DFT results

With r2SCAN meta-GGA, we obtain for Ca1 Li1 Mg1 Pd13 Si2 (No. 99) (remark: the magnetic order is undecided) a site magnetic moment (max.) of 0.13 μB, a μ0M of 0.00 T, a spin polarization ratio at the Fermi energy (absolute value) of 0.00 % and a FM stabilisation energy against the most favourable competing order of -1 meV per magnetic atom.
With RPBE, we obtain for the (10-12) surface plane of N3 Sc2 Ti1 (No. 164) a ΔE_O (RPBE) of 0.02 eV.
Calculations on Mg1 O4 Pr2 (No. 139) with r2SCAN meta-GGA yield a formation energy of -3.25 eV atom⁻¹.
With r2SCAN meta-GGA, we obtain for Ho1 In1 Ni4 (No. 186) a bulk elastic modulus of 150 GPa.
Calculations on the (110) surface of Ti2TcAl (Cmcm) with r2SCAN meta-GGA yield a work function φ of 4.13 eV.
Calculations on Be1 Ni1 O3 (No. 12) with r²SCAN+rVV10 yield a crystal density of 4.81 g cm⁻³ and an E_coh of 5.12 eV atom⁻¹.
With r²SCAN+rVV10, we obtain for Al1 As2 In3 Sb2 (No. 5) a cell volume per atom of 29.7 Å3/atom.
With r²SCAN+rVV10, we obtain for Cs2 Pt1 Te2 (No. 65) a crystal density of 6.33 g cm⁻³ and an E_coh of 3.50 eV atom⁻¹.